[GGA-PBEsol] ZrTa2Pd3Zn6 (space group Imm2) (remark: without LO-TO splitting): highest Γ-point phonon frequency = 227 cm^-1
[rVV10] NbHgI4 (space group C2/m): bulk modulus = 12 GPa